Computed values

formula	space group	case	experiment	functional	result
Mg2OS	#122	-	-	GGA-PBEsol	volume per atom 16.3 Å³ per atom
Ca10CuAg	I4/mmm	-	-	HSE	volume per atom 37.3 Å³ per atom
RbAlSe2	#140	-	-	GGA-PBEsol	computed Eg^dir 2.824 eV
HfGeO4	Pmmm	-	-	DSH	computed band gap Eg 4.18 eV
Hf2Nb2Zn	#139	-	-	GGA-PBEsol	a-axis lattice constant 3.324 Å; lattice parameter c 16.53 Å; D_calc 11.06 g/cm^3; mean nearest-neighbour distance 2.829 Å; average nearest-neighbor distance around Zn (CN = 14) 3.069 Å
ScAlGe	Cmcm	-	-	HSE	computed band gap Eg 0.00 eV
rock-salt ZnS	#225	-	ZnS (phase not stated): density 4 g/cm³ (powder, typical pigment grade)	r²SCAN	D_calc 4.990 g/cm^3; mean nearest-neighbour distance 2.531 Å; a-axis lattice constant 5.062 Å; ⟨dNN⟩ (Zn site, 6-fold coordination) 2.531 Å
Hg2ZnSe3	P3m1	at 8 GPa	-	GGA-PBEsol	volume per atom 23.7 Å³ per atom